Simulation summary

DFT-r2SCAN predicts that a neutral tellurium vacancy (site 2 of 4) in monoclinic ZnIn5Te8 [C2] (simulation box of 28 atoms) has a density of states within about 0.4 eV of the Fermi level of 0.066 states/eV per atom.